First-principles data

[PET-MAD, on structures that it relaxed and DFT didn't] LiZr2Os3Si3 (131) in Amm2 (remark: on the Si side of (131), with the saddle 0.21 eV below the gas): energy barrier for dissociating gaseous N2 on the surface from a machine learning force field (MLFF), with structures optimised by the same model = 0.00 eV
[PET-MAD (on structures that it relaxed, not DFT)] CaNi3Cu2 (10-10) in P6/mmm: energy barrier for dissociating gaseous N2 on the surface from a machine learning force field (MLFF), with structures optimised by the same model = 1.02 eV, N2 dissociation barrier from the adsorbed state, with energies and relaxed structures from a machine-learned interatomic potential = 2.87 eV
[PET-MAD, on structures that it relaxed and DFT didn't] LiTi2Os3Si3 (011) in Amm2 (remark: on the Ti side of (011), with the saddle 0.83 eV below the gas): energy barrier for dissociating gaseous N2 on the surface from a machine learning force field (MLFF), with structures optimised by the same model = 0.00 eV
[PET-MAD (on structures that it relaxed, not DFT)] ZrRhAs (210) in Pnma: energy barrier for dissociating gaseous N2 on the surface from a machine learning force field (MLFF), with structures optimised by the same model = 2.09 eV, N2 dissociation barrier from the adsorbed state, with energies and relaxed structures from a machine-learned interatomic potential = 2.67 eV
[PET-MAD (on structures that it relaxed, not DFT)] ThIrSn (11-21) in P-62m: energy barrier for dissociating gaseous N2 on the surface from a machine learning force field (MLFF), with structures optimised by the same model = 0.29 eV, N2 dissociation barrier from the adsorbed state, with energies and relaxed structures from a machine-learned interatomic potential = 1.01 eV
[PET-MAD, on structures that it relaxed and DFT didn't] LaIrGa (101) in Pnma (remark: on (101), nearest to Ir): energy barrier for dissociating gaseous N2 on the surface from a machine learning force field (MLFF), with structures optimised by the same model = 0.37 eV, N2 dissociation barrier from the adsorbed state, with energies and relaxed structures from a machine-learned interatomic potential = 1.09 eV, ETS for N2 dissociation (relaxed and evaluated with an ML potential) = 0.37 eV, dissociative adsorption energy of N2 with fragments on neighboring sites, relaxed and evaluated with a machine-learned potential = -0.15 eV
[PET-MAD, on structures that it relaxed and DFT didn't] Ta2TcRhAs2 in P21/m, (11-1) surface (remark: on (11−1), nearest to Ta): energy barrier for dissociating gaseous N2 on the surface from a machine learning force field (MLFF), with structures optimised by the same model = 0.60 eV, N2 dissociation barrier from the adsorbed state, with energies and relaxed structures from a machine-learned interatomic potential = 1.41 eV, ETS for N2 dissociation (relaxed and evaluated with an ML potential) = 0.60 eV